Computed values

[r2SCAN+SOC] IrKSe2 (11-20) [R-3m], film 7.7 angstroms in thickness: electron affinity = 3.09 eV
[r2SCAN+rVV10] Ag2K2Se4Ti [C222], neutral Se-on-Ag antisite (site 2 of 2), simulation box of 36 atoms: total spin moment per cell = 1 μ_B, highest spin magnetic moment among all atomic sites = 0.186 μ_B
[GAM] Cs2Se4SnZn [I-42m]: cell volume per atom = 35.9 Å^3/atom
[r2SCAN] AlGaSe3 [R3c] (remark: doubtful: it includes the strain energy of another functional's geometry): heat of formation = -0.70 eV/atom